Computed values

When the Mg-Y-In compound MgY₂In (space group Fm3̄m, cubic) (same cell size and shape as MgSc₂In) is calculated with GGA-PBEsol, the N(E) within ~0.2 eV of E_F is 0.645 states/eV per atom and the Fermi-surface average of v_F is 2.615 10⁵ m/s.

We ran AM05 on the yttrium gold silicide YAuSi (space group P6₃mc, hexagonal) and found that its N(E) within ~0.2 eV of E_F is 0.431 states/eV per atom.